When the reactant complex of the gas-phase protolysis RhCl(CO)2 + HCOOH → Rh(HCOO)(CO)2 + HCl (singlet) is calculated with ωB97X-D3(BJ), the S − S(separated reactants) at 298 K and 1 bar is -177.4 J/(mol K) and the overall charge on the first reactant's atoms by Hirshfeld (stockholder) partitioning is -0.07 e.
We ran B3LYP-D4/C-PCM with no outer waters on the aqueous species Al(C₂O₄)₃³⁻ (octahedral, singlet, ligand bound by 6 carboxyl O; ligand, in any protonation state: oxalate) and found that its zero-point energy (ZPE) is 215.1 kJ/mol and its number of atoms directly bonded to the aluminum atom is 6.
When Ga on As's site near the interface of pseudomorphic Al0.25Ga0.75As on GaAs(001) (4.9 Å into the Al0.25Ga0.75As from interface 1, at a site bonded to 1 Al + 3 Ga) is calculated with hybrid DFT (HSE06) (remark: one site in one model), the total spin magnetic moment (q = 0) is 2 μB, the distance from the Ga atom to its nearest bonded neighbour, Ga, charge state 0 is 2.394 Å, the intrinsic atomic orbital (IAO) partial charge of Ga in charge state 0 is -0.21 e and the max. Hirshfeld spin per atom (Ga, q = 0) is 0.50 μB.
We ran ωB97M-V/SMD//B3LYP-D4 on the aqueous oxidation of the Si-As bond of Si(OH)3-AsH2 (a cluster model of arsenic-doped silicon) by H2O2 (stepwise oxidation mechanism, 3 additional explicit waters, etchant concentration 1 mol/L) (remark: this method missed its lab check; in ωB97M-V/SMD it lies below a neighboring minimum, so is no barrier from that side) and found that its ΔG_TS1 referenced to the separate reactants (Si–O bond making and H transfer, T = 25 °C) is 72.1 kJ/mol and its ΔG(separated reactants → TS2) at 25 °C (H transfer) is 69.5 kJ/mol.
We ran HSE06 (partly with r²SCAN force constants) + T-matrix on substitutional Y on the Ga site in rhombohedral ZnInGaO₄ (R3m, no. 160) (ordered model, charge q = 0) (remark: not checked against measurements; the real, disordered material conducts heat much less well) and found that its resonance frequency for phonon scattering is 2.5 THz.
We ran r²SCAN+rVV10 on substitutional Hf on the Ge site in alpha-GeSe (Pnma, no. 62) (remark: the spin is unsure) and found that its number of unpaired electrons in the +2 charge state is 0.0, its number of unpaired electrons in the +1 charge state is 1 and its m_loc(Hf), q = +1, PAW-sphere projection is 0.39 μB.
When Ce-substituted Pca2₁ ZrO₂, 6.25% of cation sites ((111) layer strained biaxially by +1%, random alloy modelled by a single Zr₃₀Ce₂O₆₄ SQS, no domain walls, long axis as 1 and polarization direction as 3, fluorite taken as the nonpolar reference) is calculated with DFT (r2SCAN) (remark: not checked against measurements), the piezoelectric strain coefficient d33,f of a clamped thin film, normal to the film plane is -2.51 pm/V.
When a •Si≡Si2O dangling-bond center close to the interface in HfO₂/nitrided SiO₂/Si(001) (0.4 Å into the Si from interface 4, the lower (001) face of Si against SiO2, total charge 0, reaction: Si• + H2 → Si-H + H) is calculated with DFT (r2SCAN) (remark: one path at one site in one model; the released atom ends up bonded, not free; more than one step, with one saddle converged; the same calculation in HSE06 missed its lab check), the energy of the transition state with respect to the neutral dangling bond plus free H₂ is 0.93 eV.